Calculated properties

SrCoO2 (P3121) | r2SCAN+U | volume 15.2 Å³/atom